{"formula": "BaBiTeS2", "sg": "P21", "xc": "HSE06 hybrid DFT", "theoretical E_gap [eV]": 0.0}
{"formula": "TlSrHfF7", "sg": "Cmcm", "xc": "HSE06 hybrid DFT", "theoretical E_gap [eV]": 6.8}
{"formula": "rhombohedral W3N5H3", "sg": "R3m", "xc": "HSE06 hybrid DFT", "theoretical E_gap [eV]": 0.0}
{"formula": "PdCrCl6", "sg": "C2/m", "xc": "r²SCAN+U+rVV10", "theoretical E_gap [eV]": 0.6}
{"formula": "monoclinic KV2H5", "sg": "C2/m", "xc": "r2SCAN meta-GGA", "theoretical E_gap [eV]": 0.5}
{"formula": "trigonal AgBiSe2", "sg": "P-3m1", "xc": "HSE06 hybrid DFT", "theoretical E_gap [eV]": 0.8}
{"formula": "orthorhombic YCrRuB6", "sg": "Imm2", "case": "nonmagnetic calculation", "xc": "r2SCAN meta-GGA", "theoretical E_gap [eV]": 0.0}
{"formula": "tetragonal SrLu2PtO5", "sg": "P4/mbm", "xc": "HSE06 hybrid DFT", "theoretical E_gap [eV]": 4.4}